Simulation summary

Mg<sub>2</sub>Sc<sub>2</sub>O<sub>5</sub> in Pbam / r2SCAN / net spin moment 0.00 μB/atom
Mn6AlGe in P4/mmm / r2SCAN / net spin moment 0.39 μB/atom
BaLaO<sub>2</sub> in Pm / r2SCAN (remark: the magnetic order is undecided) / net spin moment 0.01 μB/atom
CaMnHf<sub>2</sub>Se<sub>6</sub> in Fdd2 / r2SCAN / net spin moment 0.00 μB/atom
W<sub>2</sub>N<sub>3</sub> in P6<sub>3</sub>/mcm / r2SCAN / net spin moment 0.00 μB/atom
ScHSe in P-6m2 / r2SCAN+rVV10 / net spin moment 0.00 μB/atom
Ca<sub>2</sub>Sc<sub>2</sub>O<sub>5</sub> in Pnnm / r2SCAN / net spin moment 0.00 μB/atom
MgAuScSiS<sub>4</sub> in P3m1 / r2SCAN+rVV10 / net spin moment 0.00 μB/atom
V<sub>2</sub>AuGe in P1 / r2SCAN / net spin moment 0.00 μB/atom
YPt<sub>4</sub>In in F-43m / r2SCAN / net spin moment 0.00 μB/atom
ThFeSi3 in I4mm / r2SCAN / net spin moment 0.00 μB/atom
MgInN in R-3m / r2SCAN / net spin moment 0.00 μB/atom
Cu<sub>2</sub>CSe<sub>3</sub> in Imma / r2SCAN+rVV10 / net spin moment 0.00 μB/atom
Cu2MoO3 in Immm / r2SCAN / net spin moment 0.00 μB/atom
InSb in Pa-3 / r2SCAN+rVV10 / net spin moment 0.00 μB/atom
MnAu<sub>6</sub>Zn in C2/m / r2SCAN / net spin moment 0.00 μB/atom
Pt<sub>3</sub>AgO in Pmmm / r2SCAN / net spin moment 0.00 μB/atom
MgTi<sub>3</sub>C<sub>2</sub> in P6<sub>3</sub>/mmc / r2SCAN / net spin moment 0.00 μB/atom
ordered NiCoSe<sub>0.5</sub>S<sub>3.5</sub> in P1 / r2SCAN / net spin moment 0.17 μB/atom
NbMoMn<sub>3</sub>P<sub>5</sub> in Pmma / r2SCAN+rVV10 / net spin moment 0.00 μB/atom
Li<sub>6</sub>Nb<sub>4</sub>Mn<sub>5</sub>H<sub>30</sub> in Imm2 / r2SCAN (remark: the magnetic order is undecided) / net spin moment 0.02 μB/atom
YNb<sub>3</sub>C<sub>3</sub> in P4/mmm / r2SCAN / net spin moment 0.00 μB/atom
Mo2ReO8 in C2/m / r2SCAN+U / net spin moment 0.00 μB/atom
CaTi<sub>5</sub>Ag in P2<sub>1</sub>/m / r2SCAN / net spin moment 0.00 μB/atom
TlRuO<sub>3</sub> in R-3 / r2SCAN / net spin moment 0.00 μB/atom
V<sub>4</sub>Mo<sub>9</sub>N<sub>14</sub> in P6<sub>3</sub>/m / r2SCAN / net spin moment 0.00 μB/atom
Be<sub>3</sub>Sb<sub>2</sub>P<sub>4</sub> in C2/m / r2SCAN+rVV10 / net spin moment 0.00 μB/atom
Hf(CO3)2 in P-3 / r2SCAN+rVV10 / net spin moment 0.00 μB/atom
Mn2Ir in Cmmm / r2SCAN / net spin moment 0.00 μB/atom
Cr2SnTe5 in Cmcm / r2SCAN+rVV10 / net spin moment 0.65 μB/atom
La<sub>3</sub>Au<sub>4</sub> in R-3 / r2SCAN / net spin moment 0.00 μB/atom
Hf<sub>2</sub>Mn<sub>2</sub>AlC<sub>3</sub> in P6<sub>3</sub>/mmc / r2SCAN / net spin moment 0.00 μB/atom